{"formula": "TaNbNi", "sg": "Fddd", "case": "(010) surface, 4.2 Å film", "xc": "HSE06", "calculated band gap [eV]": 0.0}